HfZrCN in P3m1, trigonal, neutral point defect Zr(Hf) (site 1 of 3), 36-atom host supercell / r²SCAN+SOC / density of states within about 0.4 eV of the Fermi level 0.219 states/eV per atom
Ca3Ag7Zn2 in C2/m, monoclinic, neutral point defect V(Zn), 36-atom host supercell / DFT (PBEsol) / density of states within about 0.4 eV of the Fermi level 0.477 states/eV per atom
Mg4CuGa in I422, tetragonal, point defect In(Mg), sublattice concentration 1/16 / TM / density of states within about 0.4 eV of the Fermi level 0.377 states/eV per atom
As3Se2 in R-3m, rhombohedral, point defect Pb(As) (3-fold site), sublattice concentration 1/21 / rMS-RPBEl / density of states within about 0.4 eV of the Fermi level 0.292 states/eV per atom
La2Ru3RhGe4 in P-4m2, tetragonal / HSEsol / density of states within about 0.4 eV of the Fermi level 0.334 states/eV per atom
Zn2AlTe4 in P-42m, tetragonal / HSE06 hybrid DFT / density of states within about 0.4 eV of the Fermi level 0.504 states/eV per atom
UPdSb2 in P4/nmm, Ga substituting for Sb (4-fold site), 1 in 16 / DFT (PBEsol) / density of states within about 0.4 eV of the Fermi level 1.804 states/eV per atom / spin polarisation near the Fermi level -0.40 % / net spin moment of the cell 1.341 μB / largest spin moment on one atom 2.033 μB
Ta2Nb2Mn in I4/mmm / optB86b-vdW / density of states within about 0.4 eV of the Fermi level 0.896 states/eV per atom